Computed values

According to DFT-PBEsol, MnIn2 (P4/mmm) has an elastic stiffness c12 of 9.65 GPa, an elastic stiffness c13 of 45.59 GPa, an elastic stiffness c33 of 213.1 GPa, an elastic stiffness c44 of 41.25 GPa, a largest atomic spin magnetic moment of 2.408 Bohr magnetons and a Poisson's ratio (Voigt–Reuss–Hill average) of 0.248. At the rVV10 level, RhCu (Pm-3m) shows an elastic stiffness c12 of 170.6 GPa, an elastic stiffness c44 of 121.2 GPa, a largest atomic spin magnetic moment of 0.879 Bohr magnetons and a Poisson's ratio (Voigt–Reuss–Hill average) of 0.381. At the DFT-PBEsol level, W3Fe (Fm-3m) (remark: not the ground state) shows an elastic stiffness c12 of 224.9 GPa, an elastic stiffness c44 of 139.2 GPa, a largest atomic spin magnetic moment of 1.861 Bohr magnetons, a Poisson's ratio (Voigt–Reuss–Hill average) of 0.319, a speed of sound (longitudinal, polycrystalline) of 5.063 km s⁻¹ and a polycrystalline transverse sound velocity of 2.611 km s⁻¹. According to DFT-PBEsol, NbCo2Ti (Fm-3m) has an elastic stiffness c12 of 174.4 GPa, an elastic stiffness c44 of 56.04 GPa, a largest atomic spin magnetic moment of 1.117 Bohr magnetons, a Poisson's ratio (Voigt–Reuss–Hill average) of 0.401, a speed of sound (longitudinal, polycrystalline) of 5.533 km s⁻¹ and a polycrystalline transverse sound velocity of 2.246 km s⁻¹.